Calculated properties

| Formula | Symmetry | Theory | Absorption of a small sphere in water (400 to 700 nm) [μm²/μm³] | Absorption of a small sphere in water (700 to 1350 nm) [μm²/μm³] |
|---|---|---|---|---|
| Zr2Pt2Zn15 | R-3m | r²SCAN | 15 | 4.9 |
| Sc5Ru4Al | P4/mmm | r²SCAN | 13 | 9.8 |
| orthorhombic AuAgHf2 | Pmma | r²SCAN | 10 | 4.4 |
| rhombohedral ZrKS2 | R-3m | r²SCAN | 5.5 | 23 |
| tetragonal NbTiSi2P2 | P4mm | r²SCAN | 6.8 | 4.8 |
| trigonal MgTl2Cs3Br9 | P-3m1 | r2SCAN+rVV10 | 7.0 | 7.4 |
| tetragonal GaZn2Nb | P4/mmm | r²SCAN | 11 | 8.2 |
| La8As4PS3 | R-3m | r2SCAN+rVV10 | 9.7 | 17 |
| rhombohedral Sc8As3SeS4 | R-3m | r²SCAN | 16 | 21 |
| LiSr3Cd | Cmcm | r²SCAN | 53 | 7.8 |
| tetragonal USbAs | P4/nmm | r²SCAN | 15 | 4.7 |
| ZrIr3 | P63/mmc | r²SCAN | 9.2 | 4.7 |
| orthorhombic V3Ag2TeS6 | Amm2 | r²SCAN | 12 | 2.6 |
| trigonal Ga2Cu2YLa | P-3m1 | r²SCAN | 24 | 6.7 |
| tetragonal SnPd9Ta2 | P4/mmm | r²SCAN | 9.4 | 2.7 |
| orthorhombic Mo5Nb3 | Imm2 | r²SCAN | 11 | 3.6 |
| rhombohedral GaPd6Ba2Sb | R-3m | r²SCAN | 20 | 5.6 |
| orthorhombic Ti2S | Pnma | r²SCAN | 14 | 4.2 |
| Mo3CrGa2C2 | P3m1 | r²SCAN | 12 | 4.3 |
| orthorhombic InAg3Y2 | Fmmm | r²SCAN | 28 | 6.0 |
| RhPt3Ge4 | Pm | r²SCAN | 11 | 4.6 |
| PtAuGe3 | C2/m | r²SCAN | 13 | 4.0 |
| tetragonal AlPt2ScCa | I-4m2 | r²SCAN | 21 | 8.0 |
| monoclinic Zr4CSe5 | C2/m | r²SCAN | 15 | 5.1 |